Q: What does r2SCAN ΔSCF on r2SCAN+rVV10 geometries give for an S atom (bonded to H and C, and to Cu of the surface) of intact adsorbed EtSH on Cu2O(111) (clean surface) (coverage 0.81 per nm²) (remark: not checked against measurements; another termination may be more stable; the surface is metastable, as it has a lower form)?
A: The initial-state part of the S 2p3/2 shift (relative to S bonded to H and C in gaseous EtSH) is 2.47 eV.